When AlC2TeTi4 [No. 187] is calculated with WC, the computed bandgap is 0.00 eV.